## barium magnesium phosphide BaMg2P2 (space group P-3m1), (0001) in-plane biaxial strain of +2.25%, no out-of-plane cell relaxation
WC results
average electron effective mass: 0.38 m_0

## CsGeCl3 (space group R3m)
DFT-r2SCAN results
average electron effective mass: 0.59 m_0